Calculated properties

## Si(100)-(2×1):Br (one Br on each dimer atom) with 5.1 Br per nm² replaced by F, removal of one surface atom as SiF2(g), in-plane supercell area: 1.18 nm2
r2SCAN+rVV10 results
remark: not checked against measurements; an upper bound
removal energy (at the easiest site found, with any ligands taken from the surface): 4.92 eV

## Ge(100)-(2×1):H,OH (one OH and one H per dimer, every OH on the same side of the row) after substituting Cl for 3.1 OH per nm², removal of one surface atom as GeCl(g), in-plane supercell area: 1.28 nm2
RPBE//r2SCAN+rVV10 results
remark: not checked against measurements; an upper bound
removal energy (at the easiest site found, with any ligands taken from the surface): 3.67 eV

## fluorinated monoclinic ZrO2 (001) slab, 7.5 bridging F per nm², 3.7 O per nm² replaced by 2 F each, removal of one surface atom as ZrF4(g), in-plane supercell area: 1.07 nm2
rev-vdW-DF2//r2SCAN+rVV10 results
remark: not checked against measurements; an upper bound
removal energy (at the easiest site found, with any ligands taken from the surface): 3.55 eV

## SrO-terminated tetragonal SrTiO3 (001), originally clean, after adsorbing 14.9 HCl per square nanometre, removal of one surface atom as SrCl2(g), in-plane supercell area: 1.21 nm2
r2SCAN+rVV10 results
remark: not checked against measurements; a lower structure may exist; a rebuilt layer, which a real surface needn't reach; an upper bound
removal energy (at the easiest site found, with any ligands taken from the surface): 3.91 eV

## diamond(111), with one H on each top C atom, after adsorbing 2.3 O per nm², removal of one surface atom as CO2(g), in-plane supercell area: 0.88 nm2
RPBE//r2SCAN+rVV10 results
remark: not checked against measurements; an upper bound
removal energy (at the easiest site found, with any ligands taken from the surface): 2.27 eV

## initially bare anatase TiO2(001), after adsorbing 1.6 HBr per nm², removal of one surface atom as H2O(g), 1.28 nm² cell
r2SCAN+rVV10 results
remark: not checked against measurements; a rebuilt layer, which a real surface needn't reach; an upper bound; the starting surface has a lower form
removal energy (at the easiest site found, with any ligands taken from the surface): 1.64 eV

## initially bare bixbyite Y2O3(111), after adsorbing 9.3 HBr per nm², removal of one surface atom as YBr3(g), 1.94 nm² cell
RPBE//r2SCAN+rVV10 results
remark: not checked against measurements; a rebuilt layer, which a real surface needn't reach; an upper bound
removal energy (at the easiest site found, with any ligands taken from the surface): 0.98 eV

## I-covered W(110) at a coverage of 10.6 I atoms/nm², starting from the clean surface, removal of one surface atom as WI2(g), in-plane supercell area: 0.85 nm2
rev-vdW-DF2//r2SCAN+rVV10 results
remark: not checked against measurements; a rebuilt layer, which a real surface needn't reach; an upper bound
removal energy (at the easiest site found, with any ligands taken from the surface): 3.78 eV

## Cl-covered Ta(110) at a coverage of 13.0 Cl atoms/nm², starting from the clean surface, removal of one surface atom as TaCl3(g), in-plane supercell area: 0.92 nm2
rev-vdW-DF2//r2SCAN+rVV10 results
remark: not checked against measurements; an upper bound
removal energy (at the easiest site found, with any ligands taken from the surface): 2.38 eV

## (11-20) face of 4H-SiC, initially bare, after adsorbing 0.9 HBr per square nanometre, removal of one surface atom as SiBr(g), in-plane supercell area: 1.07 nm2
HSE06//r2SCAN+rVV10 results
remark: not checked against measurements; an upper bound
removal energy (at the easiest site found, with any ligands taken from the surface): 8.53 eV

## O-covered Ag(111) at a coverage of 20.8 O atoms/nm², starting from the clean surface, removal of one surface atom as AgO(g), in-plane supercell area: 0.86 nm2
r2SCAN+rVV10 results
remark: not checked against measurements; a rebuilt layer, which a real surface needn't reach; an upper bound; the slab may be too thin
removal energy (at the easiest site found, with any ligands taken from the surface): 3.96 eV

## initially bare Al(100), after adsorbing 3.1 Br per nm², removal of one surface atom as AlBr3(g), 1.27 nm² cell
rev-vdW-DF2//r2SCAN+rVV10 results
remark: not checked against measurements; a rebuilt layer, which a real surface needn't reach; an upper bound
removal energy (at the easiest site found, with any ligands taken from the surface): 1.59 eV

## initially clean NiSi(010) (Pnma setting, b the shortest axis) after adsorption of 7.1 O/nm², removal of one surface atom as SiO(g), in-plane supercell area: 1.13 nm2
rev-vdW-DF2//r2SCAN+rVV10 results
remark: not checked against measurements; a rebuilt layer, which a real surface needn't reach; an upper bound; the starting surface has a lower form
removal energy (at the easiest site found, with any ligands taken from the surface): 4.00 eV

## Cl-covered Rh(111) at a coverage of 8.0 Cl atoms/nm², starting from the clean surface, removal of one surface atom as RhCl(g), in-plane supercell area: 0.75 nm2
r2SCAN+rVV10 results
remark: not checked against measurements; an upper bound; r2SCAN+rVV10's magnetism here may be an artefact
removal energy (at the easiest site found, with any ligands taken from the surface): 5.93 eV

## Si0.5Ge0.5(100) with the buckled-dimer p(2×2) reconstruction, originally bare, with an adsorbed F density of 9.8 atoms nm⁻², removal of one surface atom as SiF4(g), in-plane supercell area: 1.23 nm2
HSE06//r2SCAN+rVV10 results
remark: not checked against measurements; a rebuilt layer, which a real surface needn't reach; an upper bound; one random arrangement of the alloy
removal energy (at the easiest site found, with any ligands taken from the surface): 1.66 eV

## initially bare Cu(100), after adsorbing 1.0 F per nm², removal of one surface atom as CuF(g), 1.01 nm² cell
RPBE//r2SCAN+rVV10 results
remark: not checked against measurements; an upper bound
removal energy (at the easiest site found, with any ligands taken from the surface): 2.99 eV

## O/c-TaN(100) (cubic phase) with 5.2 O atoms nm⁻² adsorbed on the originally clean surface, removal of one surface atom as NO(g), in-plane supercell area: 0.77 nm2
r2SCAN+rVV10 results
remark: not checked against measurements; a rebuilt layer, which a real surface needn't reach; an upper bound; r2SCAN+rVV10's magnetism here may be an artefact; the starting surface has a lower form
removal energy (at the easiest site found, with any ligands taken from the surface): 8.79 eV